Computed values

SrCa3S4 (P4/mmm) / HSE06 hybrid DFT / theoretical least direct gap: 3.42 eV / theoretical band gap with spin-orbit coupling: 3.39 eV
BaYAgTe3 (C2/m) / HSE06 hybrid DFT / theoretical least direct gap: 1.32 eV / theoretical band gap with spin-orbit coupling: 1.00 eV / theoretical least direct gap with spin-orbit coupling: 1.25 eV
GeOF2 (C2/m) / HSE06 hybrid DFT / theoretical least direct gap: 6.26 eV / theoretical band gap with spin-orbit coupling: 6.13 eV
CoPuF6 (R-3) / HSE06 hybrid DFT / theoretical least direct gap: 2.48 eV
4H-SnSe2 / HSE06 hybrid DFT / theoretical least direct gap: 1.38 eV / theoretical band gap with spin-orbit coupling: 1.03 eV / theoretical least direct gap with spin-orbit coupling: 1.34 eV [observed: SnSe2 (phase not stated): smallest direct gap = 1.97 eV (single crystal, 77 K, allowed direct transitions, n-type, optical absorption), band gap = 1.0 eV (indirect, bulk)]
Na3CmCl6 (R3) / HSE06 hybrid DFT / theoretical least direct gap: 6.47 eV / theoretical band gap with spin-orbit coupling: 5.75 eV
Cd4SeS3 (R3m) / HSE06 hybrid DFT / theoretical least direct gap: 1.71 eV / theoretical band gap with spin-orbit coupling: 1.61 eV
C12H8BrCuN2 (P-1) / HSE06 hybrid DFT / theoretical least direct gap: 2.20 eV / theoretical band gap with spin-orbit coupling: 2.20 eV
Ca2ZnPtO6 (P2_1/c) / HSE06 hybrid DFT / theoretical least direct gap: 0.50 eV
Sc2Se3 (Fddd) / HSE06 hybrid DFT / theoretical least direct gap: 1.47 eV / theoretical band gap with spin-orbit coupling: 1.30 eV / theoretical least direct gap with spin-orbit coupling: 1.31 eV [observed: band gap = 2.13 eV]
Ba3Cr(BO3)3 (R-3) / HSE06 hybrid DFT / theoretical least direct gap: 4.73 eV
Cs2CuBrCl3 (I4mm) / HSE06 hybrid DFT / theoretical least direct gap: 1.83 eV